{"formula": "ordered Mg0.5Zn0.5GeO3", "sg": "C2/c", "xc": "r²SCAN", "average distance between Mg and its 6 nearest neighbours [angstrom]": 2.086, "average distance between Zn and its 6 nearest neighbours [angstrom]": 2.144}